| formula | case | functional | remark | result |
|---|---|---|---|---|
| the reaction CC(O)O* → CO2* + C* on Ru(10-15) | - | rev-vdW-DF2 | not checked against measurements | reaction energy (each species adsorbed separately) 0.08 eV |
| H-transfer step from adsorbed CH3CH2C(O)CHCHCHCH to the Mo(110) surface, CH3CH2C(O)CHCHCHCH* → CH3CH2C(O)CHCHCCH* + H* | - | optB88-vdW//rev-vdW-DF2 | not checked against measurements | reaction energy (each species adsorbed separately) -0.62 eV |
| amorphous SiO2 with 4.1 OH/nm² | reaction [C4H9O3P]H* + Ru(EtCp)(dmpd) → [C4H9O3P]Ru(EtCp)* + Hdmpd (Ru(EtCp)(dmpd) = (2,4-dimethylpentadienyl)(ethylcyclopentadienyl)ruthenium) at a full inhibitor layer of butylphosphonic acid (bound by BuPO3H2 + OH* → PC4H10O3* + H2O; 3.4 per nm²), slab cell with a surface area of 1.45 nm² | r2SCAN+rVV10 | not checked against measurements; one patch of a glass that a learned potential made; the slab has a lower form | reaction energy (from the separated reactants to the adsorbed products) -0.42 eV |
| hydroxylated monoclinic HfO2(001), with 7.6 bridging OH per nm² | reaction O-H* + O-Hf(NEtMe)3* → (O)2Hf(NEtMe)2* + HNEtMe (later ligand exchange; following O-H* + Hf(NEtMe)4 → O-Hf(NEtMe)3* + HNEtMe; the grafted Hf is bonded to two O and one OH of the surface), 1.06 nm² cell | RPBE//r2SCAN+rVV10 | not checked against measurements | reaction energy (to the separated products) -0.96 eV; reaction energy (to the separated products, at the best site found) -1.00 eV; reaction energy (to the adsorbed products, before desorption) -0.88 eV; desorption energy of the gaseous product -0.08 eV |
| the reaction AlO* → Al* + O* on W(110) | - | RPBE//rev-vdW-DF2 | this method puts whole depositions too far uphill | reaction energy (each species adsorbed separately) -0.47 eV |
| bare Cu(111) | reaction BuCN → C5H8N* + H* (by C-H scission; BuCN = pentanenitrile), 0.88 nm² cell | optB88-vdW//r2SCAN+rVV10 | not checked against measurements | reaction energy (from the separated reactants to the adsorbed products) 0.10 eV |
| surface reaction SiH3OC(CH3)(CHC(CH3)(O))_ads → acac_ads + SiH3_ads on Rh(211) | acac: acetylacetonate | rev-vdW-DF2 | not checked against measurements; a lower, chelated state may have been missed; a bond is so stretched that an adsorbate may be little more than its pieces | reaction energy (each species adsorbed separately) -1.65 eV |
| the reaction NiO(Cp)* → Ni(Cp)* + O* on Ni(111) | - | r2SCAN+rVV10//rev-vdW-DF2 | this method puts whole depositions too far uphill | reaction energy (each species adsorbed separately) -0.06 eV |
| the reaction Al(C2H5)* + H* → Al* + C2H6* on Al/Co-terminated CoAl(110) | - | r2SCAN+rVV10//rev-vdW-DF2 | this method puts whole depositions too far uphill; the slab's lower magnetic state isn't used | reaction energy (each species adsorbed separately) 1.03 eV |
| clean (001) surface of C54-type TiSi2 | reaction [C4H9O3P]H* + HfCl4 → [C4H9O3P]HfCl3* + HCl at a full inhibitor layer of butylphosphonic acid (bound by BuPO3H2 → PC4H10O3* + H*; 3.8 per nm²), slab cell with a surface area of 1.57 nm² | r2SCAN+rVV10 | not checked against measurements; a chelated product may be lower; the slab has a lower form | reaction energy (from the separated reactants to the adsorbed products) -0.82 eV; reaction energy (from the separated reactants to the separated products) -0.94 eV |
| clean (100) surface of TiN | reaction CF3C2H4SH → C3H4F3S* + H* (by S-H scission, with the H going to the surface's N), slab cell with a surface area of 1.16 nm² | r2SCAN+rVV10 | not checked against measurements | reaction energy (from the separated reactants to the adsorbed products) -1.22 eV |
| Si(100)-(2×1) slab fully Cl-capped at the dimers, one Cl per dimer atom | etch step (*Si)2GeCl2 → the surface without it + GeCl2(g) (GeCl2 leaving; once the site has reacted with 1 Cl2; Ge in place of the reacting Si atom), A = 1.18 nm² per surface cell | RPBE//r2SCAN+rVV10 | r2SCAN+rVV10 missed its lab check on desorption; includes the strain of a crowded layer | reaction energy (to the separated products) -1.21 eV; desorption energy of the gaseous product -0.78 eV |
| the reaction CH2CCH2* + O* → CH2CCH* + OH* on Ir(211) | - | r2SCAN+rVV10//rev-vdW-DF2 | not checked against measurements | reaction energy (each species adsorbed separately) -0.37 eV |
| amorphous TiO2 with 4.1 OH/nm² | reaction [C4H9S]* + Hf(NMe2)4 → NMe2* + [C4H9S]Hf(NMe2)3 (Hf(NMe2)4 = tetrakis(dimethylamido)hafnium) at a full inhibitor layer of butanethiol (bound by BuSH + OH* → C4H9S* + H2O; 2.7 per nm²), less one molecule per cell,, slab cell with a surface area of 1.46 nm² | HSE06-D3(BJ)//r2SCAN+rVV10 | not checked against measurements; one patch of a glass that a learned potential made | reaction energy (from the separated reactants to the separated products) 0.06 eV |
| hydroxylated tetragonal SrTiO3(001), SrO-ended, with 3.3 OH that bridge two Sr and 3.3 lattice OH per nm² | etch step *Sr + *OH + HCl(g) → *Sr-Cl + H2O(g) (HCl turning OH into H2O, with its Cl going to Sr), A = 1.21 nm² per surface cell | HSE06-D3(BJ)//r2SCAN+rVV10 | not checked against measurements; the surface is metastable, as it has a lower form | reaction energy (from the separated reactants to the separated products) -0.60 eV; reaction energy (from the separated reactants to the separated products, at the best site found) -1.25 eV; reaction energy (from the separated reactants to the adsorbed products, before desorption) -1.81 eV |
| elementary step CH3NH* → CH2NH* + H* at the Hf/N-terminated (100) surface of HfN | - | rev-vdW-DF2 | not checked against measurements; the program warned about an electronic state | reaction energy (each species adsorbed separately) 0.21 eV |